We ran DFT (r2SCAN) on ScB9N in No. 166 and found that its spectral reflectance R(λ) at 450 nm is 27 %, its spectral reflectance R(λ) at 550 nm is 24 %, its spectral reflectance R(λ) at 633 nm is 18 % and its spectral reflectance R(λ) at 650 nm is 19 %.
We ran r2SCAN+rVV10 shifted to the HSE06 gap on C11H12O5 in No. 9 and found that its index of refraction for b-polarized light (589 nm) is 1.65, its index of refraction at 589 nm for light polarized 41° from the c-axis is 1.65 and its refractive index for 589 nm light polarised at an angle of 44° to the a-axis is 1.79.
We ran DFT (r2SCAN) on Mg2Rh5B4 in No. 69 and found that its maximum ρλ over the transport axes is 21.7 ×10⁻¹⁶ Ω m².
When wurtzite-stannite Cu2MgSiS4 is calculated with r2SCAN shifted to the HSE06 gap, the absorption threshold for vertical transitions at α = 1 μm⁻¹ is 3.32 eV, the calculated E_onset − E_g is 0.25 eV, the absorption threshold for vertical transitions at α = 10 μm⁻¹ is 4.02 eV, the α at 589 nm (direct transitions only) is 0.00 per μm and the ideal solar cell efficiency for a 0.5 μm thick absorber with direct absorption only is 2.3 %.
When K2MnI2Br4 in C2/m is calculated with r2SCAN+U+rVV10, the N(E_F) with SOC is 0.11 per eV per atom.
When ThPd in No. 62 is calculated with DFT (r2SCAN), the calculated band-gap energy (incl. SOC) is 0.00 eV.
We ran DFT (r2SCAN) on NiPtCu in I4mm and found that its enthalpy of formation is 0.0 eV atom⁻¹.
We ran hybrid DFT (HSE06) on CsAgYCl5 in No. 15 and found that its calculated bandgap is 4.8 eV.
When LaY3Pd12 in No. 123 is calculated with DFT (r2SCAN), the N(E_F) is 0.27 per eV per atom.
We ran DFT (r2SCAN) on TiOsSi in Ima2 and found that its imaginary part of the dielectric constant due to interband transitions at 3 eV is 23 and its imaginary part of the dielectric constant due to interband transitions at 5 eV is 9.8.
When CsKHfS3 in C2/c is calculated with r2SCAN+rVV10, the cell volume per atom is 31 Å³ per atom.
When Sc2Ti3Zn2 in No. 160 is calculated with DFT (r2SCAN) (remark: metallic, and in good metals electrons carry most of the heat), the Pugh's ratio B/G is 2.08, the longitudinal speed of sound is 5.55 km s⁻¹, the shear-wave speed c_s is 3.01 km s⁻¹, the Debye sound velocity v_D is 3.36 km s⁻¹, the θ_D is 382 K and the lower limit of lattice thermal conductivity is 0.94 W/m·K.
We ran r2SCAN + SOC on NH4NaPO3F·H2O in No. 7 and found that its valence-band spin splitting is 0.00 meV and its spin splitting of the conduction band is 0.00 meV.
When Sc4PdPt2 in No. 166 is calculated with DFT (r2SCAN), the incompressibility is 117 GPa.
When RhAl7 in No. 225 is calculated with DFT (r2SCAN), the incompressibility is 120 GPa.
When Y4Si3 in No. 220 is calculated with DFT (r2SCAN), the shear modulus of elasticity is 47.4 GPa, the modulus of elasticity in tension is 117 GPa, the Poisson's ratio (μ) is 0.23, the crystal density is 4.30 g/cm³, the hydrostatic bulk modulus is 72.9 GPa and the A_U is 0.28.